Calculated properties

monoclinic HfO₂ (P2₁/c, monoclinic), Sn–Y defect pair (Sn_Hf–Y_Hf), most stable configuration of each charge state by DD-r2SCAN (remark: the supercell may bias an open shell's anisotropy; not checked against measurements) -> strain derivative of the defect formation energy, dE_f/dε, for biaxial tension in the (001) plane, q = +1, E_F at the VBM -105 meV/%, dE^f/dε under [100] uniaxial tension, charge state +1, E_F = E_V -30 meV/%
reaction Ir(EtCp)(chd)* → Ir(chd)* + (EtCp)* on Ir(111) precovered with 5.6 NH per nm², 1.61 nm² cell, chd: 1,3-cyclohexadiene by r2SCAN+rVV10//rev-vdW-DF2 (remark: the same calculation in rev-vdW-DF2 missed its lab check on clean surfaces' barriers; the layer rearranges into a lower form than its reference; counts from the reactant's rearranged layer; the top may be too high, as its layer is in a higher form than the reactant's; the search may have missed a lower arrangement of the layer; the path may rise further; only an estimate, as no saddle converged) -> forward activation barrier from the adsorbed reactant 1.64 eV
ScAl (Pm-3m), Mn migration by the vacancy mechanism, on Al's site, paired with a vacancy of Al by PBEsol on r2SCAN geometries (remark: the same calculation in r2SCAN missed its lab check; the whole cell distorts, so it may depend on the cell's size; an upper bound) -> activation energy of diffusion at a fixed vacancy concentration 2.76 eV
GaN (P63mc), Mn on Ga's site at the threading edge (a-type) dislocation, Burgers vector 1/3⟨11-20⟩, line along [0001], glide plane (1-100), core structure: 8 ring, one defect per 10.4 Å of line by HSE06 on r2SCAN geometries (remark: the same calculation in r2SCAN missed its lab check in Si; the clean core has a lower form, which was corrected for) -> dislocation binding energy with the Fermi level at the middle of the band gap, positive if attractive, defect charge 0 in the bulk and -1 at the dislocation core 1.36 eV, binding energy to the dislocation in charge state +1 (positive = attractive) 1.85 eV, binding energy to the dislocation in charge state -1 (positive = attractive) 1.38 eV
one He atom on free-standing graphene with a 16-atom hole (four rings, fused as in pyrene) whose 10 rim atoms each carry one F by HSE06-D3(BJ) on r2SCAN+rVV10 geometries (remark: r2SCAN+rVV10 missed its lab check on the few such cases measured) -> energy of physisorption (negative if energetically favourable) -0.029 eV
amorphous 4:1:1 indium-gallium-zinc oxide, O atom (neighbours Ga at 1.82 Å (which has 4 O), In at 2.08 Å (5 O), In at 2.11 Å (4 O); 2.57 Å from the defect) at an O vacancy (charge 0; the missing O was bonded to 2 In and 1 Ga; nearest metals In at 1.3 Å, In at 1.9 Å, Ga at 2.6 Å, Zn at 3.1 Å and In at 3.9 Å), broadening = 1 eV, energy calibrated to expt. ZnO peak by LAK with a full core hole on r2SCAN geometries (remark: not checked against measurements; a learned potential made the glass) -> O K-edge XAS peak cross-section (1st of 4 peaks) 0.70 Mb, O K-edge absorption cross section at the 2nd of 4 peaks 0.84 Mb, absolute height of the 3rd of 4 oxygen K-edge absorption peaks 0.92 Mb, peak absorption cross section σ_peak at the oxygen K edge (4th peak out of 4) 0.84 Mb
amorphous 1:3:2 indium-gallium-zinc oxide, O atom (bonded to 2 Ga and 1 Zn; 3.84 Å from the defect) at an O vacancy (charge +2; the missing O was bonded to 2 Ga and 1 Zn; nearest metals Ga at 1.9 Å, Zn at 2.6 Å, Ga at 2.6 Å, Ga at 3.3 Å and Zn at 3.4 Å) by DFT-r2SCAN (remark: not checked against measurements; a learned potential made the glass; without the cell's charged background, about 0.2 eV higher per unit of positive charge; with the core hole its sign may differ) -> O 1s binding energy shift in the initial-state approximation, relative to the O mean in the pristine film -0.12 eV, ΔE_B(O 1s, initial state) with respect to the same site in the defect-free cell -0.14 eV
amorphous In-Ga-Zn oxide (In:Ga:Zn = 1:4:1), O atom (bonded to 3 Ga and 1 Zn; 3.09 Å from the defect) at an O vacancy holding one H (charge +1; as H on metal; the missing O was bonded to 2 Ga; nearest metals Ga at 1.8 Å, Ga at 2.4 Å, Zn at 2.7 Å, Ga at 2.9 Å and Zn at 3.0 Å) by HSE06 on r2SCAN geometries (remark: such values missed their lab check; a learned potential made the glass; the sign means little, as η is near 1) -> ¹⁷O NMR quadrupolar coupling parameter C_Q 1.14 MHz